Computed values

rhombohedral ordered In0.5Ga0.5S [#160] | PBE+D3(BJ) (remark: without LO-TO splitting) | highest zone-center phonon 329 cm⁻¹
CoCu2 [I4/mmm] | MEAM (force field) (remark: without LO-TO splitting) | highest zone-center phonon 213 cm⁻¹